monoclinic Sr₃Au₂As₄ (C2/m); HSE06; calculated band gap with spin-orbit coupling 0.00 eV
tetragonal VFeNi₂ (P4/mmm); r2SCAN; field gradient Vzz (V) -0.47 ×10²¹ V/m²; field gradient's asymmetry (V) 0.00; quadrupole coupling size (V) 0.595 MHz; highest NQR line (V) 0.127 MHz; field gradient Vzz (Fe) 0.95 ×10²¹ V/m²; field gradient's asymmetry (Fe) 0.00
hexagonal YIn₂ (P6/mmm); r2SCAN; electrons per atom (filled shells, Y 4d) 2.2; band centre from the Fermi level (filled shells, Y 4d) -1.99 eV; electrons per atom (filled shells, In 5s) 1.0; band centre from the Fermi level (filled shells, In 5s) -6.38 eV; electrons per atom (filled shells, In 5p) 2.2; band centre from the Fermi level (filled shells, In 5p) -3.07 eV
rhombohedral Na₃MgIn₃Cl₈ (R3̄m); r²SCAN+rVV10; distance to the next valence band 0.00 eV
trigonal potassium nickel(IV) periodate (P312); r2SCAN; r2SCAN gap without the coupling 1.77 eV
rhombohedral Ba₂Pt₆GaSi (R3̄m); r2SCAN; shear modulus 30.5 GPa; Young's modulus 84.2 GPa; Poisson ratio 0.38; density 12 g/cm³; hydrostatic bulk modulus 117 GPa; universal anisotropy index 1.3
rhombohedral Cu₂Ti₃Nb(PO₄)₆ (R3); r²SCAN+U; hole mass (along c) 33 m_e
tetragonal Mn₂TaAl (P4/mmm); r2SCAN; magnetic moment 1.18 μB/atom